1. zero-bias junction of w-Al₀.₈₆B₀.₁₄N(0001) with N-terminated VN(111) on both sides, 8 cation planes thick, ordered alloy with zigzag chains of the rarer cation, rock-salt VN strained to fit the film, single domain: r²SCAN+rVV10 (remark: the same calculation in HSE06 missed its lab check; an electrode reconstructed; an interface reacted; sensitive to spin) electron barrier (interface that the polarization points away from) 3.77 eV, electron barrier (interface that the polarization points toward) 3.59 eV, hole barrier (interface that the polarization points away from) 1.37 eV, hole barrier (interface that the polarization points toward) 1.54 eV
2. a shorted capacitor of polar (Pca21) Hf0.5Zr0.5O2 (001) between Ta-ended TaN(111) electrodes, 8 cation planes thick, ordered alloy, rock-salt TaN strained to fit the film, abrupt single-domain model, polarization counted from cubic fluorite, with 1/2 O removed and 1/2 F added for each outermost cation at its top interface, polarized away from the top interface: r²SCAN+rVV10 (remark: the same calculation in HSE06 missed its lab check) electron barrier (interface that the polarization points away from) 1.21 eV, electron barrier (interface that the polarization points toward) 1.77 eV, hole barrier (interface that the polarization points away from) 3.42 eV, hole barrier (interface that the polarization points toward) 2.86 eV
3. slab of Pca2_1 Hf₀.₅Zr₀.₅O₂(111) in contact on both sides with the (111) surface of short-circuited rhodium electrodes, 6 cation planes thick, ordered alloy, fcc Rh strained to fit the film, abrupt single-domain model, polarization counted from cubic fluorite, with 1/2 O removed for each outermost cation at its top interface, polarized toward the top interface: HSE06 band edges on the r²SCAN+rVV10 line-up (remark: this method missed its lab check) electron barrier (interface that the polarization points away from) 2.41 eV, electron barrier (interface that the polarization points toward) 2.29 eV, hole barrier (interface that the polarization points away from) 3.34 eV, hole barrier (interface that the polarization points toward) 3.46 eV
4. MFM capacitor at V = 0 (film: Pca21 Hf₀.₅Zr₀.₅O₂ (001), both electrodes: TiN (111) with Ti termination), 8 cation planes thick, ordered alloy, rock-salt TiN strained to fit the film, abrupt single-domain model, polarization counted from cubic fluorite, with 1/2 N added for each outermost cation at its top interface, polarized toward the top interface: TASK on r²SCAN+rVV10 geometries (remark: the same calculation in HSE06 missed its lab check; a band edge is near the Fermi level in r2SCAN+rVV10, so carriers may spill into the film; electrons in the film probably pin an interface's barrier) electron barrier (interface that the polarization points toward) 0.22 eV
5. a shorted capacitor of wurtzite Al0.86B0.14N (0001) between Ti(0001) electrodes, 8 cation planes thick, ordered alloy with zigzag chains of the rarer cation, hcp Ti strained to fit the film, single domain: spin-polarized r²SCAN+rVV10 on geometries relaxed without spin (remark: the same calculation in HSE06 missed its lab check; an electrode reconstructed; an interface reacted) electron barrier (interface that the polarization points away from) 1.60 eV, electron barrier (interface that the polarization points toward) 1.60 eV, hole barrier (interface that the polarization points away from) 3.13 eV, hole barrier (interface that the polarization points toward) 3.13 eV
6. Ru/o-Hf₀.₅Zr₀.₅O₂/Ru stack in short circuit ((111)-oriented Pca2_1 film, (0001)-oriented metal), 6 cation planes thick, ordered alloy, hcp Ru strained to fit the film, abrupt single-domain model, polarization counted from cubic fluorite, with W in place of the metal of the electrode's first plane at its top interface, polarized toward the top interface: PBEsol with a finer k-mesh on r²SCAN+rVV10 geometries (remark: the same calculation in HSE06 missed its lab check; the film became distorted at an interface) electron barrier (interface that the polarization points away from) 1.49 eV, electron barrier (interface that the polarization points toward) 1.05 eV, hole barrier (interface that the polarization points away from) 2.53 eV, hole barrier (interface that the polarization points toward) 2.96 eV
7. shorted ferroelectric capacitor with P4mm PbTiO₃(001) meeting the terminal Ni plane of NiAl(001) at both interfaces, 16 cation planes thick, ending in TiO2 below and PbO above, CsCl-type NiAl strained to fit the film, abrupt single-domain model, polarized away from the top interface: PBEsol with a finer k-mesh on r²SCAN+rVV10 geometries (remark: the same calculation in HSE06 missed its lab check; carriers spilled into the film in r2SCAN+rVV10, so barriers and fields reflect a pinned band edge, not the interface) electron barrier (interface that the polarization points away from) 0.75 eV, electron barrier (interface that the polarization points toward) -0.35 eV, hole barrier (interface that the polarization points away from) 0.86 eV, hole barrier (interface that the polarization points toward) 1.97 eV
8. a shorted capacitor of polar (Pca21) HfO2 (001) between N-ended WN(0001) electrodes, 8 cation planes thick, NiAs-type WN strained to fit the film, abrupt single-domain model, polarization counted from cubic fluorite: PBEsol on r²SCAN+rVV10 geometries (remark: the same calculation in HSE06 missed its lab check; the electrode is strained by up to 6.7%; an electrode reconstructed) electron barrier (interface that the polarization points away from) 1.48 eV, hole barrier (interface that the polarization points toward) 0.03 eV
9. FE Hf₀.₅Zr₀.₅O₂(001) (Pca2_1) between Si-terminated CoSi₂(001) plates with no voltage across them, 8 cation planes thick, ordered alloy, fluorite-type CoSi2 strained to fit the film, abrupt single-domain model, polarization counted from cubic fluorite, with 1/2 O removed and 1/2 N added for each outermost cation at its top interface, polarized toward the top interface: r²SCAN+rVV10 (remark: the same calculation in HSE06 missed its lab check; the electrode is strained by up to 5.1%) electron barrier (interface that the polarization points away from) 1.59 eV, electron barrier (interface that the polarization points toward) 2.03 eV, hole barrier (interface that the polarization points away from) 2.99 eV, hole barrier (interface that the polarization points toward) 2.56 eV
10. zero-bias junction of w-Al₀.₆₇Sc₀.₃₃N(0001) with Ti-terminated TiN(111) on both sides, 8 cation planes thick, ordered alloy with zigzag chains of the rarer cation, rock-salt TiN strained to fit the film, single domain, with Si in place of all the outermost cations at its top interface, polarized toward the top interface: HSE06 band edges on the r²SCAN+rVV10 line-up (remark: this method missed its lab check; the electrode is strained by up to 5.6%) electron barrier (interface that the polarization points away from) 0.99 eV, electron barrier (interface that the polarization points toward) 2.24 eV, hole barrier (interface that the polarization points away from) 3.23 eV, hole barrier (interface that the polarization points toward) 1.98 eV
11. zero-bias junction of w-ZnO(0001) with N-terminated VN(111) on both sides, 8 cation planes thick, rock-salt VN strained to fit the film, abrupt single-domain model: PBEsol with a finer k-mesh on r²SCAN+rVV10 geometries (remark: the same calculation in HSE06 missed its lab check; an electrode reconstructed; a band edge is near the Fermi level in r2SCAN+rVV10, so carriers may spill into the film) electron barrier (interface that the polarization points away from) 0.68 eV, electron barrier (interface that the polarization points toward) -0.02 eV, hole barrier (interface that the polarization points away from) 0.04 eV, hole barrier (interface that the polarization points toward) 0.73 eV
12. zero-bias junction of w-Ga₀.₆₇Sc₀.₃₃N(0001) with Al-terminated RuAl(001) on both sides, 8 cation planes thick, ordered alloy with zigzag chains of the rarer cation, CsCl-type RuAl strained to fit the film, abrupt single-domain model: PBEsol with a finer k-mesh on r²SCAN+rVV10 geometries (remark: the same calculation in HSE06 missed its lab check) electron barrier (interface that the polarization points away from) 0.98 eV, electron barrier (interface that the polarization points toward) 0.78 eV, hole barrier (interface that the polarization points away from) 2.06 eV, hole barrier (interface that the polarization points toward) 2.26 eV
13. a shorted capacitor of tetragonal (P4mm) BaTiO3 (001) between Pt(001) electrodes, 17 cation planes thick, ending in BaO, at -3% biaxial strain, fcc Pt strained to fit the film, abrupt single-domain model: HSE06 band edges on the r²SCAN+rVV10 line-up (remark: this method missed its lab check) electron barrier (interface that the polarization points away from) 0.92 eV, electron barrier (interface that the polarization points toward) 1.22 eV, hole barrier (interface that the polarization points away from) 2.53 eV, hole barrier (interface that the polarization points toward) 2.23 eV
14. Mo(110)/w-Al₀.₆₇Sc₀.₃₃N(0001)/Mo(110) capacitor in short circuit, 8 cation planes thick, ordered alloy with zigzag chains of the rarer cation, bcc Mo strained to fit the film, single domain, with 1/3 O added for each outermost cation at its top interface, polarized toward the top interface: PBEsol on r²SCAN+rVV10 geometries (remark: the same calculation in HSE06 missed its lab check; an interface reacted) electron barrier (interface that the polarization points away from) 0.75 eV, electron barrier (interface that the polarization points toward) 0.99 eV, hole barrier (interface that the polarization points away from) 2.07 eV, hole barrier (interface that the polarization points toward) 1.83 eV
15. W/o-Hf₀.₅Zr₀.₅O₂/W stack in short circuit ((001)-oriented Pca2_1 film, (110)-oriented metal), 8 cation planes thick, ordered alloy, bcc W strained to fit the film, abrupt single-domain model, polarization counted from cubic fluorite, with Ta in place of the metal of the electrode's first plane at its top interface, polarized toward the top interface: LDA on r²SCAN+rVV10 geometries (remark: the same calculation in HSE06 missed its lab check) electron barrier (interface that the polarization points away from) 1.21 eV, electron barrier (interface that the polarization points toward) 1.14 eV, hole barrier (interface that the polarization points away from) 2.78 eV, hole barrier (interface that the polarization points toward) 2.85 eV
16. W/o-ZrO₂/W stack in short circuit ((001)-oriented Pca2_1 film, (110)-oriented metal), 8 cation planes thick, bcc W strained to fit the film, abrupt single-domain model, polarization counted from cubic fluorite, with 1 O added for each outermost cation at its top interface, polarized toward the top interface: PBEsol on r²SCAN+rVV10 geometries (remark: the same calculation in HSE06 missed its lab check) electron barrier (interface that the polarization points away from) 1.28 eV, electron barrier (interface that the polarization points toward) 1.09 eV, hole barrier (interface that the polarization points away from) 2.56 eV, hole barrier (interface that the polarization points toward) 2.76 eV
17. Cu(111)/w-Zn₀.₆₇Mg₀.₃₃O(0001)/Cu(111) capacitor in short circuit, 8 cation planes thick, ordered alloy with zigzag chains of the rarer cation, fcc Cu strained to fit the film, abrupt single-domain model: RPBE on r²SCAN+rVV10 geometries (remark: the same calculation in HSE06 missed its lab check; a band edge is near the Fermi level in r2SCAN+rVV10, so carriers may spill into the film) electron barrier (interface that the polarization points away from) 0.06 eV, electron barrier (interface that the polarization points toward) 0.37 eV, hole barrier (interface that the polarization points away from) 1.77 eV, hole barrier (interface that the polarization points toward) 1.46 eV
18. a shorted capacitor of polar (Pca21) ZrO2 (001) between Ti-ended TiN(111) electrodes, 8 cation planes thick, rock-salt TiN strained to fit the film, abrupt single-domain model, polarization counted from cubic fluorite, with 1/2 O added and 1/2 H added for each outermost cation at its top interface, polarized away from the top interface: RPBE on r²SCAN+rVV10 geometries (remark: the same calculation in HSE06 missed its lab check; a band edge is near the Fermi level in r2SCAN+rVV10, so carriers may spill into the film; electrons in the film probably pin an interface's barrier) electron barrier (interface that the polarization points away from) 0.72 eV, electron barrier (interface that the polarization points toward) 0.19 eV, hole barrier (interface that the polarization points away from) 3.24 eV, hole barrier (interface that the polarization points toward) 3.77 eV
19. Cu(111)/w-ZnO(0001)/Cu(111) capacitor in short circuit, 8 cation planes thick, fcc Cu strained to fit the film, abrupt single-domain model: RPBE on r²SCAN+rVV10 geometries (remark: the same calculation in HSE06 missed its lab check; sensitive to the k-mesh; a band edge is near the Fermi level in r2SCAN+rVV10, so carriers may spill into the film) electron barrier (interface that the polarization points away from) -0.45 eV, electron barrier (interface that the polarization points toward) 0.02 eV, hole barrier (interface that the polarization points away from) 1.36 eV, hole barrier (interface that the polarization points toward) 0.89 eV
20. a shorted capacitor of wurtzite Al0.75Y0.25N (0001) between Hf-ended HfN(111) electrodes, 8 cation planes thick, ordered alloy with zigzag chains of the rarer cation, rock-salt HfN strained to fit the film, abrupt single-domain model: LDA on r²SCAN+rVV10 geometries (remark: the same calculation in HSE06 missed its lab check) electron barrier (interface that the polarization points away from) 0.41 eV, electron barrier (interface that the polarization points toward) 0.89 eV, hole barrier (interface that the polarization points away from) 2.39 eV, hole barrier (interface that the polarization points toward) 1.90 eV
21. a shorted capacitor of polar (Pca21) Hf0.5Zr0.5O2 (001) between Mo(110) electrodes, 8 cation planes thick, ordered alloy, bcc Mo strained to fit the film, abrupt single-domain model, polarization counted from cubic fluorite, with Sr in place of all the outermost cations and 1 O removed for each outermost cation at its top interface, polarized away from the top interface: RPBE on r²SCAN+rVV10 geometries (remark: the same calculation in HSE06 missed its lab check) electron barrier (interface that the polarization points away from) 2.05 eV, electron barrier (interface that the polarization points toward) 1.33 eV, hole barrier (interface that the polarization points away from) 2.10 eV, hole barrier (interface that the polarization points toward) 2.82 eV
22. a shorted capacitor of wurtzite AlN (0001) between Cr(111) electrodes, 8 cation planes thick, bcc Cr strained to fit the film, abrupt single-domain model: r²SCAN+rVV10 (remark: the same calculation in HSE06 missed its lab check; an electrode reconstructed) electron barrier (interface that the polarization points away from) 2.22 eV, electron barrier (interface that the polarization points toward) 2.63 eV, hole barrier (interface that the polarization points away from) 2.72 eV, hole barrier (interface that the polarization points toward) 2.31 eV
23. Pt(111)/w-Al₀.₆₇Sc₀.₃₃N(0001)/Pt(111) capacitor in short circuit, 8 cation planes thick, ordered alloy with zigzag chains of the rarer cation, fcc Pt strained to fit the film, abrupt single-domain model, with Ta in place of the metal of the electrode's first plane at its top interface, polarized away from the top interface: spin-polarized r²SCAN+rVV10 on geometries relaxed without spin (remark: the same calculation in HSE06 missed its lab check; an electrode reconstructed) electron barrier (interface that the polarization points away from) 0.81 eV, electron barrier (interface that the polarization points toward) 2.28 eV, hole barrier (interface that the polarization points away from) 2.60 eV, hole barrier (interface that the polarization points toward) 1.13 eV
24. a shorted capacitor of tetragonal (P4mm) PbTiO3 (001) between Ru-ended RuAl(001) electrodes, 16 cation planes thick, ending in TiO2 below and PbO above, CsCl-type RuAl strained to fit the film, abrupt single-domain model, polarized away from the top interface: PBEsol on r²SCAN+rVV10 geometries (remark: the same calculation in HSE06 missed its lab check; the electrode is strained by up to 8.0%; carriers spilled into the film in r2SCAN+rVV10, so barriers and fields reflect a pinned band edge, not the interface) electron barrier (interface that the polarization points away from) 0.28 eV, electron barrier (interface that the polarization points toward) -0.24 eV, hole barrier (interface that the polarization points away from) 1.39 eV, hole barrier (interface that the polarization points toward) 1.91 eV
25. a shorted capacitor of wurtzite Al0.86B0.14N (0001) between W(111) electrodes, 8 cation planes thick, ordered alloy with zigzag chains of the rarer cation, bcc W strained to fit the film, abrupt single-domain model: LDA on r²SCAN+rVV10 geometries (remark: the same calculation in HSE06 missed its lab check) electron barrier (interface that the polarization points away from) 2.63 eV, electron barrier (interface that the polarization points toward) 2.00 eV, hole barrier (interface that the polarization points away from) 1.85 eV, hole barrier (interface that the polarization points toward) 2.48 eV